Task: estimate the DFT (r2SCAN) result for an O atom (bonded to 1 In, 1 Ga and 2 Zn at 1.98 to 2.28 Å) in amorphous InGaZnO₄ (pristine, quenched model 2) (remark: such values missed their lab check; a learned potential made the glass).
Answer: quadrupole coupling C_Q of ¹⁷O -2.79 MHz and field-gradient asymmetry η 0.32